compound & symmetry & method & result \\
\hline
tetragonal NaBiWMoO8 & I-4 & r2SCAN meta-GGA & VB1–VB2 splitting 0.82 eV \\
monoclinic calcium gold germanide (Ca3Au8Ge3) & C2/m & r2SCAN meta-GGA & E_f -0.51 eV per atom \\